DFT results

Formula & Space group & Case & Method & Remark & Result & measured \\
\hline
orthorhombic intermetallic TiCo$_2$Zn$_3$ & Cmmm & same cell size and shape as MnCo$_2$Zn$_3$ & DFT (PBEsol) & - & mean distance to the nearest neighbour 2.485 Å; mean distance from the Ti site to its 12 nearest neighbours 2.573 Å & - \\
Cu2HgSiTe3S & Pc & - & DFT (r2SCAN) & - & volume 25.8 Å³/atom & - \\
hexagonal intermetallic MgCdCu$_3$Al & P6$_3$mc & - & DFT (r2SCAN) & - & density 6.723 g/cm³; mean distance to the nearest neighbour 2.597 Å; lattice constant a 5.062 Å; lattice constant c 7.887 Å; mean distance from the Al site to its 6 nearest neighbours 2.474 Å & - \\
FePd6Au & P4/mmm & on the lattice of FePd6Ni & TM & - & density of states within about 0.2 eV of the Fermi level 0.873 states/eV per atom; spin polarisation near the Fermi level -28.70 %; largest spin moment on one atom 3.247 μB & - \\
rhombohedral intermetallic TiNi$_3$ & R-3m & - & PET-OMat-S (machine-learned potential) & - & energy of formation -0.48 eV/atom & TiNi3 (P63/mmc): formation enthalpy = -140.3 kJ/mol \\
rhombohedral intermetallic Zr$_4$Ru$_2$NiGa & R-3m & +1.6% [0001] uniaxial strain & OFR2 & - & density of states within about 0.2 eV of the Fermi level 0.785 states/eV per atom & - \\
La2Cu2O5 & Pbam & -2.4% biaxial strain in the (001) plane & DFT (r2SCAN) & - & longest distance from Cu to its first shell of neighbours 1.978 Å; strain normal to the (001) plane 1.605 % & - \\
GaN4 & C2/m & - & DFT (PBEsol) & without LO-TO splitting & top optical phonon 1347 cm-1 & - \\